Simulation summary

Compound	System	Theory	Remark	Result
metal–ferroelectric–metal stack (P4mm BaTiO₃ (001) film, RuAl (001) electrodes with Ru termination, short-circuited)	16 cation planes thick, ending in TiO2 below and BaO above, CsCl-type RuAl strained to fit the film, abrupt single-domain model, polarized toward the top interface, at the interface that the polarization points away from	r2SCAN+rVV10	not checked against measurements; the electrode is strained by up to 5.9%	areal density of contacts from the film's O to the electrode's Ru 12.7 per nm²; shortest length of contacts from the film's O to the electrode's Ru 2.05 Å; mean length of contacts from the film's O to the electrode's Ru 2.05 Å; areal density of contacts from the film's Ti to the electrode's Ru 25.4 per nm²; shortest length of contacts from the film's Ti to the electrode's Ru 2.89 Å; mean length of contacts from the film's Ti to the electrode's Ru 2.89 Å
a shorted capacitor of polar (Pca21) Hf0.5Zr0.5O2 (111) between Ru(0001) electrodes	6 cation planes thick, ordered alloy, hcp Ru strained to fit the film, abrupt single-domain model, polarization counted from cubic fluorite, with 1 O added for each outermost cation at its top interface, polarized toward the top interface, at the interface that the polarization points toward	r2SCAN+rVV10	not checked against measurements	areal density of contacts from the film's O to the electrode's Ru 26.5 per nm²; shortest length of contacts from the film's O to the electrode's Ru 1.99 Å; mean length of contacts from the film's O to the electrode's Ru 2.06 Å; areal density of contacts from the film's Zr to the electrode's Ru 4.4 per nm²; shortest length of contacts from the film's Zr to the electrode's Ru 3.52 Å; mean length of contacts from the film's Zr to the electrode's Ru 3.57 Å